crystal; space group; functional; result
monoclinic Gd₂WO₆; -; r²SCAN; "field gradient Vzz (W) 28.5 ×10²¹ V/m²; field gradient's asymmetry (W) 0.60"
Ca₃Pd₆PtB₂; R3̄m, no. 166; r²SCAN; "permittivity at 633 nm (ε1) -4.8; permittivity at 633 nm (ε2) 18"